Simulation summary

Crystal; System; Theory; Remark; Result
CHC adsorbed on Si-terminated TiSi(210) (axes b < c < a); -; optB88-vdW//rev-vdW-DF2; the same calculation in rev-vdW-DF2 missed its lab check; formation energy ΔEf with respect to gaseous CH4 and H2 2.79 eV
interstitial N2 in an amorphous In–Ga–Zn oxide with atomic ratio In:Ga:Zn = 1:2:1; site: beside a void, form at q = 0: N2 molecule, metal bonds: none on either N, EC − EF = 0 eV, reference: N2(g); DD-PBE0; "a learned potential made the glass; not checked against measurements; without dispersion; one site in one model"; formation energy in charge state 0 1.29 eV
interstitial H atom close to the interface of HfO2/SiO2 with Si0.75Ge0.25(001) pseudomorphically strained to Si; 0.7 Å into the amorphous SiO2 from interface 4, the lower (001) face of Si0.75Ge0.25 against SiO2, bonded to 1 O at charge +1, bonded to 1 Si at charge -1, Fermi level at the VBM of Si0.75Ge0.25, against H2 molecules; HISS; "one site in one model; the defect moves or rebonds away from this site; not checked against measurements"; defect formation energy in charge state 0 1.43 eV
PF2 adsorbed on Ir(111); -; rev-vdW-DF2; this method missed its lab check; formation energy E_f with respect to gaseous HF, PH3 and H2 -3.02 eV